Simulation summary

1. clean (100)-oriented TiN surface, C atom (in C9H24N3Zr; bonded to 2 H, N and C; C-N 1.47 Å, C-C 1.52 Å) of the adsorbed product of the step Zr(NEtMe)4 → Zr(NEtMe)3* + NEtMe*, adsorbate coverage of 0.86 per nm²: RPBE ΔSCF on r2SCAN+rVV10 geometries (remark: its lab check passed, but had no case like this; the product may have lower forms; the hole is probably overscreened in this small cell) C 1s core-level binding energy relative to EF (calibrated against one experimental peak) 286.77 eV
2. hydroxylated anatase TiO2(001), with 4.7 terminal OH per nm², C atom (in C3H6O; bonded to O and 2 C, and to O of the surface) of reacted acetone (turned into C3H7O2 (with OH from the slab, on Ti)), coverage 0.78 per nm²: PBEsol ΔSCF on r2SCAN+rVV10 geometries (remark: the real surface's full reconstruction is left out; other products may be lower) binding energy Eb of the carbon 1s level with respect to the vacuum level of the surface without adsorbates (calibrated to one measured line) 293.47 eV
3. hydroxylated α-Al2O3(0001) slab carrying 15.3 bridging OH groups per square nanometer of surface, C atom (in C6H14AlO2; bonded to 3 H and C; one of 4 alike) of the adsorbed product of the step O-H* + Al(OiPr)3 → O-Al(OiPr)2* + iPrOH, adsorbate coverage of 0.73 per nm²: r2SCAN ΔSCF on r2SCAN+rVV10 geometries (remark: its lab check passed, but had no case like this; the product may have lower forms) binding energy Eb of the carbon 1s level with respect to the vacuum level of the surface without adsorbates (calibrated to one measured line) 288.80 eV
4. aminated monoclinic HfO2(001) (bridging NH2: 3.8 nm⁻², bridging OH: 3.8 nm⁻²), C atom (in C6O6W; bonded to O and W; C-O 1.15 Å, C-W 2.02 Å) of reacted W(CO)6 (turned into C6H2NO6W (with NH2 from the slab, on Hf)), adsorbate coverage of 0.95 per nm²: HSE06 ΔSCF on r2SCAN+rVV10 geometries (remark: its lab check passed, but had no case like this; the surface is metastable, as it has a lower form; other products may be lower) binding energy Eb of the carbon 1s level with respect to the vacuum level of the surface without adsorbates (calibrated to one measured line) 291.26 eV